{"formula": "amorphous HfO2 with 6.7 OH per nm²", "case": "reaction HfCl4 → HfCl3* + Cl* at a full inhibitor layer of butyl(dimethylamino)dimethylsilane (bound by SiMe2(nBu)(NMe2) + H* → SiC6H15* + C2H7N; 2.5 per nm²), 1.19 nm² cell, gas at 10 Pa", "xc": "transition-state theory on r2SCAN+rVV10", "remark": "not checked against measurements; from a constrained structure, not a true saddle; one patch of a glass that a learned potential made; the top may be a constrained point on the way into the layer; the top of the way in, as none of the reaction's own was located; with estimated vibrations", "activation energy for reaction out of the adsorbed state from the Arrhenius equation at 250 °C [eV]": 1.19, "log₁₀ of the Arrhenius prefactor for the surface reaction starting from the adsorbed state, in s⁻¹, at 250 °C": 10.9, "log10 γ (γ = reaction probability per collision) at 250 °C": -13.6}